BaMg2P2 (space group I4/mmm, no. 139) / r²SCAN / lattice constant a: 4.236 Å / lattice constant c: 13.44 Å
1T-TiSe2 (space group P-3m1, no. 164), Hf on the Ti site, Hf doping level: 25% / r²SCAN / density of states within about 0.4 eV of the Fermi level: 0.242 states/eV per atom